Simulation summary

| crystal | symmetry | theory | largest atomic moment [μB] | magnetisation [T] | lead of parallel spins over the best other order [meV per magnetic atom] | observed |
|---|---|---|---|---|---|---|
| orthorhombic FeBiO$_3$ | - | r²SCAN+U | 3.95 | 0.00 | -197 | FeBiO3 (R3c): ordered moment = 3.75 μB (for Fe), saturation magnetisation = 0.03213 T (298 K, weak ferromagnetism of thin film, fields up to 10 kOe, VSM) |
| rhombohedral TiFe$_3$Bi$_3$BaO$_{12}$ | R3 | r²SCAN+U | 3.96 | 0.00 | -147 | - |